First-principles data

Fr2PaBr6 (Fm-3m) was studied in r²SCAN+rVV10 shifted to the HSE06 gap, where its n$_∞$ equals 1.77, its optical dielectric constant equals 3.12, its n(589 nm) equals 1.79, its Abbe number (ν$_d$) equals 41, its direct absorption onset at α = 1 μm⁻¹ equals 4.43 eV and its calculated absorption edge offset above E$_g$ equals 1.13 eV.

Within r²SCAN+rVV10 shifted to the HSE06 gap, LaAgTe$_2$ (P2$_1$/c) is found to have a n$_∞$ of 3.21, an optical dielectric constant of 10.3, a n(589 nm) of 3.93, a double refraction at long wavelengths of 0.151, a birefringence at a wavelength of 589 nm of 0.321 and a direct absorption onset at α = 1 μm⁻¹ of 1.38 eV.

Within r²SCAN shifted to the HSE06 gap, BaLuHO2 (P3221) is found to have a n$_∞$ of 1.98, an optical dielectric constant of 3.92, a n(589 nm) of 2.02, a double refraction at long wavelengths of 0.045, a birefringence at a wavelength of 589 nm of 0.051 and an Abbe number (ν$_d$) of 33.

Mg$_3$Sc$_2$UN$_6$ (C2/m) was studied in r²SCAN shifted to the HSE06 gap, where its n$_∞$ equals 2.56, its optical dielectric constant equals 6.57, its n(589 nm) equals 2.72, its double refraction at long wavelengths equals 0.175, its birefringence at a wavelength of 589 nm equals 0.201 and its direct absorption onset at α = 1 μm⁻¹ equals 2.91 eV.

Ba$_2$Mg$_2$GeSi (P$\bar{6}$m2) was studied in r²SCAN shifted to the HSE06 gap, where its n$_∞$ equals 4.19, its optical dielectric constant equals 17.6, its n(589 nm) equals 3.18, its double refraction at long wavelengths equals 0.027, its birefringence at a wavelength of 589 nm equals 0.311 and its direct absorption onset at α = 1 μm⁻¹ equals 0.51 eV.

C$_{10}$H$_{10}$CuN$_2$O$_4$ (P$\bar{1}$) was studied in r²SCAN+rVV10 shifted to the HSE06 gap, where its n$_∞$ equals 1.65, its optical dielectric constant equals 2.72, its n(589 nm) equals 1.67, its double refraction at long wavelengths equals 0.268, its birefringence at a wavelength of 589 nm equals 0.283 and its Abbe number (ν$_d$) equals 37.

Within r²SCAN shifted to the HSE06 gap, Gd$_2$InSbO$_7$ (Imma) is found to have a n$_∞$ of 1.98, an optical dielectric constant of 3.93, a n(589 nm) of 2.02, a double refraction at long wavelengths of 0.002, a birefringence at a wavelength of 589 nm of 0.003 and an Abbe number (ν$_d$) of 38.

Within r²SCAN+rVV10 shifted to the HSE06 gap, C$_6$H$_{18}$HgMnN$_4$Sb$_2$Se$_5$ (P$\bar{1}$) is found to have a n$_∞$ of 2.41, an optical dielectric constant of 5.82, a n(589 nm) of 2.93, a double refraction at long wavelengths of 0.340, a birefringence at a wavelength of 589 nm of 1.122 and a direct absorption onset at α = 1 μm⁻¹ of 2.15 eV.

Within r²SCAN shifted to the HSE06 gap, BaSr$_3$N$_2$H$_2$ (Cm) is found to have a n$_∞$ of 2.26, an optical dielectric constant of 5.11, a n(589 nm) of 2.48, a double refraction at long wavelengths of 0.034, a birefringence at a wavelength of 589 nm of 0.060 and a direct absorption onset at α = 1 μm⁻¹ of 2.59 eV.

FeAl$_2$Br$_8$ (C2/m) was studied in r²SCAN+U+rVV10 shifted to the HSE06 gap, where its n$_∞$ equals 1.83, its optical dielectric constant equals 3.36, its n(589 nm) equals 1.87, its double refraction at long wavelengths equals 0.057, its birefringence at a wavelength of 589 nm equals 0.063 and its Abbe number (ν$_d$) equals 31.

CsRu(NH$_3$)$_6$(ClO$_4$)$_2$Cl$_2$ (R$\bar{3}$) was studied in r²SCAN+rVV10 shifted to the HSE06 gap, where its n$_∞$ equals 1.60, its optical dielectric constant equals 2.56, its n(589 nm) equals 1.61, its double refraction at long wavelengths equals 0.006, its birefringence at a wavelength of 589 nm equals 0.007 and its Abbe number (ν$_d$) equals 61.

BaMoO$_3$ (Cm) was studied in r²SCAN+U shifted to the HSE06 gap, where its n$_∞$ equals 2.55, its optical dielectric constant equals 6.50, its n(589 nm) equals 2.43, its double refraction at long wavelengths equals 0.372, its birefringence at a wavelength of 589 nm equals 0.519 and its direct absorption onset at α = 1 μm⁻¹ equals 1.16 eV.

Tl$_2$GaCrCl$_6$ (P$\bar{1}$) was studied in r²SCAN+U+rVV10 shifted to the HSE06 gap, where its n$_∞$ equals 2.37, its optical dielectric constant equals 5.64, its n(589 nm) equals 3.34, its double refraction at long wavelengths equals 0.058, its birefringence at a wavelength of 589 nm equals 0.492 and its direct absorption onset at α = 1 μm⁻¹ equals 1.92 eV.

Ba2MgNpO6 (Fm-3m) was studied in r²SCAN shifted to the HSE06 gap, where its n$_∞$ equals 2.01, its optical dielectric constant equals 4.03, its n(589 nm) equals 2.05, its Abbe number (ν$_d$) equals 33, its direct absorption onset at α = 1 μm⁻¹ equals 4.75 eV and its calculated absorption edge offset above E$_g$ equals 0.64 eV.

AgBi(SO$_4$)$_2$ (R$\bar{3}$) was studied in r²SCAN shifted to the HSE06 gap, where its n$_∞$ equals 1.84, its optical dielectric constant equals 3.38, its n(589 nm) equals 1.87, its double refraction at long wavelengths equals 0.017, its birefringence at a wavelength of 589 nm equals 0.019 and its Abbe number (ν$_d$) equals 43.

Within r²SCAN shifted to the HSE06 gap, TiP2S6 (P42/m) is found to have a n$_∞$ of 2.68, an optical dielectric constant of 7.18, a n(589 nm) of 3.63, a double refraction at long wavelengths of 0.384, a birefringence at a wavelength of 589 nm of 1.046 and a direct absorption onset at α = 1 μm⁻¹ of 2.00 eV.